the reaction Al(iPr-amd)Cl* → Al(iPr-amd)* + Cl* on Al/Cu-terminated η2-CuAl(001) (axes b < c < a), iPr-amd: N,N'-diisopropylacetamidinate by optB88-vdW//rev-vdW-DF2 (remark: this method puts whole depositions too far uphill) -> reaction energy E$_{rxn}$, non-interacting separate adsorbates 0.78 eV
elementary step BH$_{3}$(ad) → BH$_{2}$(ad) + H(ad) on acac-modified Mo(321) (ligand density 1.8 nm⁻²), 1.67 nm² cell, acac: acetylacetonate by optB88-vdW//rev-vdW-DF2 (remark: not checked against measurements; the layer has a lower arrangement that the search missed) -> reaction energy E$_{rxn}$, non-interacting separate adsorbates -0.54 eV
Si$_{2}$H$_{6}$_ads + I_ads → SiH$_{3}$SiH$_{2}$_ads + HI_ads on the ScSi(010) surface (axes c < a < b) terminated by both Sc and Si by r2SCAN+rVV10//rev-vdW-DF2 (remark: not checked against measurements) -> reaction energy E$_{rxn}$, non-interacting separate adsorbates 2.28 eV
the reaction HF* + O* → OH* + F* on Ir(100) by optB88-vdW//rev-vdW-DF2 (remark: not checked against measurements) -> reaction energy E$_{rxn}$, non-interacting separate adsorbates -0.51 eV
the reaction Rh(acac)(cod)* → Rh(cyclo[CCH2CH2CHCHCH2CH2CH])(acac)* + H* on Rh(211), acac: acetylacetonate, cod: 1,5-cyclooctadiene by rev-vdW-DF2 (remark: this method puts whole depositions too far uphill; an adsorbate's ring lies on the surface, and has nearly left its metal) -> reaction energy E$_{rxn}$, non-interacting separate adsorbates -0.44 eV
H-terminated Si$_{0.5}$Ge$_{0.5}$(100)-(2×1) with one H per dimer atom, etch step (*Ge)(*GeH)(*Si)SiH + Cl2(g) → (*Ge)(*GeH)SiHCl + *SiCl (Cl2 breaking the Si-Si back bond), Si site with initial bond lengths Si–H 1.49 Å, Si–Si 2.36 Å, Si–Ge 2.40 and 2.45 Å, cleavage of the 2.36 Å bond, 1.22 nm² surface cell by rev-vdW-DF2//r2SCAN+rVV10 (remark: not checked against measurements; one random arrangement of the alloy) -> ΔE (separated reactants → product) -2.15 eV
surface reaction Al(C$_{2}$H$_{5}$)(acac)(ads) → Al(C$_{2}$H$_{5}$)(ads) + acac(ads) on Al/Ru-terminated RuAl(110), acac: acetylacetonate by RPBE//rev-vdW-DF2 (remark: this method puts whole depositions too far uphill) -> reaction energy E$_{rxn}$, non-interacting separate adsorbates 0.28 eV
Al(C$_{2}$H$_{5}$)$_{3}$F* + ZrF$_{3}$* → Al(C$_{2}$H$_{5}$)$_{2}$F* + Zr(C$_{2}$H$_{5}$)F$_{3}$* over Al-terminated ZrAl$_{3}$(110) in the D0_23 structure by r2SCAN+rVV10//rev-vdW-DF2 (remark: this method puts whole depositions too far uphill) -> reaction energy E$_{rxn}$, non-interacting separate adsorbates -1.11 eV
the reaction CH2C(CH2)N* → CH2CN* + CH2* on Al-terminated NiAl(100) by rev-vdW-DF2 (remark: not checked against measurements) -> reaction energy E$_{rxn}$, non-interacting separate adsorbates 0.60 eV
the reaction HfHCp(NH)* → HfCp(NH)* + H* on Hf/N-terminated HfN(100) by rev-vdW-DF2 (remark: this method puts whole depositions too far uphill) -> reaction energy E$_{rxn}$, non-interacting separate adsorbates 0.77 eV
otherwise H-covered Si(001)-2×1, reaction C3H7* → H* + C3H6(g) (β-hydride elimination; the group's β H atom goes to the Si atom that bore the alkyl) at the two atoms of one dimer (Si-C3H7 and Si-H), 2.36 nm² cell by HSE06-D3(BJ)//r2SCAN+rVV10 (remark: not checked against measurements) -> reaction energy ΔE with the products at infinite separation 1.69 eV, E$_{adsorbed}$ products − E$_{reactants}$, before desorption 1.45 eV, desorption energy of the gas-phase product 0.23 eV
the reaction Si2H6* → SiH3SiH2* + H* on Si-terminated tetragonal MoSi2(112) precovered with 4.8 Cl per nm², 1.24 nm² cell by r2SCAN+rVV10//rev-vdW-DF2 (remark: not checked against measurements; the surface itself rearranges; the layer rearranges into a higher form than its reference, and a lower one may exist) -> reaction energy E$_{rxn}$, non-interacting separate adsorbates -0.51 eV
MgF$_{2}$ (110), ligand transfer F* + AlCl(CH3)2 → Cl* + AlF(CH3)2, which hands Cl to a top Mg atom (originally bonded to 5 F), surface area of 1.58 nm² per cell by ωB97M-V//r2SCAN+rVV10 (remark: not checked against measurements; the ligand ends on another atom) -> ΔE (most strongly bound state found → separated products) 2.20 eV
bare tetragonal W2N(001), of the β-Mo2N type, etch step HCl(g) → Cl (on 1 W) + H (on 1 W) (HCl splitting its H-Cl bond, starting over W and N), 1.46 nm² cell by RPBE//r2SCAN+rVV10 (remark: not checked against measurements; its electronic state is in doubt; the surface is metastable, as it has a lower form) -> ΔE$_{rxn}$ (separated reactants → product) -1.98 eV
β-phase Si$_{3}$N$_{4}$ (0001) surface functionalized with NH$_{2}$ at 6.0 groups/nm² and NH at 6.0 groups/nm², etch step (*N)2(*NH)Si(OH) + HCl(g) → (*N)2(*NH)SiCl + H2O(g) (HCl replacing OH), simulation cell of 1.50 nm² by RPBE//r2SCAN+rVV10 (remark: not checked against measurements) -> energy of the separated products relative to the separated reactants 0.29 eV, reaction energy from separated reactants to adsorbed products 0.25 eV, desorption energy of the gas-phase product 0.04 eV
hydroxylated monoclinic HfO2(-111), with 2.3 terminal OH and 2.3 bridging OH per nm², reaction O-H* + O-Sn(NMe2)3* → (O)2Sn(NMe2)2* + HNMe2 (later ligand exchange; following O-H* + Sn(NMe2)4 → O-Sn(NMe2)3* + HNMe2; the grafted Sn is bonded to two O of the surface), 1.31 nm² cell by ωB97M-V//r2SCAN+rVV10 (remark: not checked against measurements; other bonds change too) -> reaction energy with products at infinite separation 2.08 eV, desorption energy of the gaseous product 1.18 eV
amorphous SiO2 with 1.4 free OH per nm², ligand transfer O* + PF5 → O-PF4* + F*, which hands F to a top Si atom (originally bonded to 4 O), 1.45 nm² cell by r2SCAN+rVV10 (remark: not checked against measurements; one patch of a glass that a learned potential made; other bonds change too; the site is in a strained three-membered ring; the surface is metastable, as it has a lower form) -> ΔE$_{rxn}$ (separated reactants → product) -2.18 eV
elementary step CH$_{3}$CCHCCH* + * → CH$_{3}$CCHC* + CH* on Al-terminated Ni$_{2}$Al$_{3}$(10$\bar{1}$1) by optB88-vdW//rev-vdW-DF2 (remark: not checked against measurements) -> reaction energy E$_{rxn}$, non-interacting separate adsorbates -0.96 eV
porous OSG low-k dielectric (SiCOH) with Si:CH3 = 3:2 (represented by Si$_{27}$C$_{18}$O$_{45}$H$_{54}$), reaction Si-O + CH3OH → Si-OCH3 + H-O of one molecule with one Si-O bond, at one 1.63 Å bond selected for a low product energy, attacked Si coordinated by 3 O and 1 C, leaving O by 2 Si, Si–O–Si angle 138° by r2SCAN on r2SCAN+rVV10 geometries (remark: the same calculation in r2SCAN+rVV10 missed its lab check on reaction energies; the glass is a bond-switching model) -> reaction energy relative to the gas-phase molecule and the pristine glass (negative = exothermic) -0.25 eV
Br-Ge(111) surface with each top Ge atom singly terminated, etch step (*Ge)2GeBr2 → the surface without it + GeBr2(g) (GeBr2 leaving; once the site has reacted with 1 HBr), simulation cell of 1.25 nm² by rev-vdW-DF2//r2SCAN+rVV10 (remark: not checked against measurements; includes the relief of any strain from the step before; includes the strain of a crowded layer) -> reaction energy, products adsorbed (before desorption) -0.69 eV
adsorbed HCOOH → adsorbed HCOO + adsorbed H on Ru(0001) bearing 1.9 adsorbed chd per nm², 1.59 nm² cell, chd: 1,3-cyclohexadiene by optB88-vdW//rev-vdW-DF2 (remark: not checked against measurements) -> reaction energy E$_{rxn}$, non-interacting separate adsorbates -1.06 eV
reaction Hf(CH3O)(MeCp)2(CH3)* + H* → Hf(CH3O)(MeCp)2* + CH4* on Si-terminated HfSi(210) (axes b < c < a) by RPBE//rev-vdW-DF2 (remark: this method puts whole depositions too far uphill) -> reaction energy E$_{rxn}$, non-interacting separate adsorbates -0.96 eV
Si$_{2}$H$_{6}$* → 2 SiH$_{3}$* on Cl-precovered, Si-terminated TaSi$_{2}$(10$\bar{1}$2) (9.2 Cl nm⁻²), in-plane cell area 1.53 nm² by rev-vdW-DF2 (remark: not checked against measurements; the surface itself rearranges; the layer rearranges into a lower form than its reference; it may split as it lands; the layer rearranges into a higher form than its reference, and a lower one may exist; the layer has a lower arrangement that the search missed; may include a further rebuilding of the surface; the layer is metastable) -> reaction energy E$_{rxn}$, non-interacting separate adsorbates 1.25 eV
the reaction CH3CH* → CH3C* + H* on Si/Ti-terminated C54-TiSi2(131) (axes a < b < c) by optB88-vdW//rev-vdW-DF2 (remark: not checked against measurements) -> reaction energy E$_{rxn}$, non-interacting separate adsorbates 0.29 eV